Computed values

crystal  symmetry  system  theory  remark  result
AgCu2Ga  P-6m2  -  PET-OMAD-S (machine-learned potential)  -  shear modulus (Hill average) 45.05 GPa; Young's modulus (Hill average) 120.2 GPa; elastic constant C11 170.2 GPa; elastic constant C12 94.29 GPa; elastic constant C13 88.29 GPa; elastic constant C33 205.3 GPa
SnSi3GeO9  C2  -  PBEsol  -  mean electronic relative permittivity 3.647; long-wavelength refractive index (mean over directions) 1.910
NiCoY2B2N2  P-4m2  -  MACE-MPA-0 (machine-learned potential)  -  shear modulus (Hill average) 96.45 GPa; Young's modulus (Hill average) 246.1 GPa; elastic constant C11 294.4 GPa; elastic constant C12 139.3 GPa; elastic constant C13 124.2 GPa; elastic constant C33 283.8 GPa
strontium magnesium sulfide (Sr2MgS3)  P-3m1  -  rev-vdW-DF2  -  bulk modulus 58 GPa
Na2TiTeO6  R3  -1.6% biaxial strain in the (0001) plane  PBEsol  without LO-TO splitting  highest zone-center phonon frequency 689 cm⁻¹
CaNi3ZnAl intermetallic  P2/m  -  HSE06  -  density of states within about 0.2 eV of the Fermi level 0.382 states/eV per atom
TaNSe  R-3m  -  LDA  doubtful: it includes the strain energy of another functional's geometry  formation energy -1.15 eV per atom
beryllium magnesium cadmium selenide (Be3MgCd2Se6)  C2  -  TM  -  mean electron effective mass 0.20 electron masses
sodium thallium calcium sulfide (NaTlCaS2)  C2/m  -  r2SCAN  without LO-TO splitting  highest zone-center phonon frequency 239 cm⁻¹
CsRbInBr5  Pmmm  -  PBEsol+D3(BJ)  doubtful  hole mass (harmonic mean over directions) 0.939 m_e
magnesium indium selenide (MgIn2Se4)  I-42m  +1.6% biaxial strain in the (110) plane, other dimensions held  WC  -  calculated smallest direct gap 0.851 eV
cadmium tin sulfide (Cd4SnS5)  I4/mmm  at 1 GPa  MS0  -  density of states within about 0.2 eV of the Fermi level 0.086 states/eV per atom
AlGa2BP4  R3m  -1.5% biaxial strain in the (11-20) plane  r2SCAN  -  strain normal to the (11-20) plane 0.939 %
WFe2Ni intermetallic  P4/mmm  at 7.5 GPa  r2SCAN  -  calculated band gap 0.00 eV
CsCl2  C2/m  -  HISS  -  calculated smallest direct gap 5.048 eV
PbIn4P4Se  R3m  -  PBEsol  -  volume 27.5 Å³ per atom
Pd2PtAu  P4/mmm  on the lattice of Pd2CoAu  MN15-L  -  density of states within about 0.2 eV of the Fermi level 1.264 states/eV per atom; mean Fermi velocity 3.111 10⁵ m/s
lanthanum zinc oxide (La2ZnO4)  I4/mmm  -  PBEsol  -  formation energy -2.83 eV per atom
manganese mercury telluride (Mn3HgTe4)  P1  -  PBEsol+U  -  net magnetic moment 0.00 μB per atom
Ca4AsSbO  I4mm  +1.6% biaxial strain in the (100) plane  r2SCAN  -  volume 24.9 Å³ per atom
strontium copper silicide (SrCu3Si2)  P6/mmm  -  SevenNet-0 (machine-learned potential)  without LO-TO splitting  highest zone-center phonon frequency 334 cm⁻¹
HfTi2Au  P4/mmm  on the lattice of HfZr2Au  r2SCAN+SOC  -  density of states within about 0.2 eV of the Fermi level 1.110 states/eV per atom; mean Fermi velocity 1.776 10⁵ m/s
zirconium hafnium nitride (Zr2HfN3)  Immm  -  SOGGA  -  volume 11.6 Å³ per atom
Ga3InP2As2  P3m1  at 1 GPa  PBEsol  -  volume 22.4 Å³ per atom